Computed values

initially bare diamond(100), with symmetric dimers (2×1), after adsorbing 7.9 HCl per nm², 1.01 nm² surface cell / r²SCAN+rVV10 (remark: from a provisional projection; r2SCAN+rVV10's magnetism here may be an artefact) / mean Cl-C ICOHP for added Cl bonded to 1 C: -8.17 eV / ICOBI_avg (Cl–C) for added Cl with 1 Cl–C bonds: 0.96